{"compound": "Ag2ZnCl4", "space_group": "Pmn21", "method": "TASK", "calculated Eg^dir − Eg (TASK) [eV]": 0.00}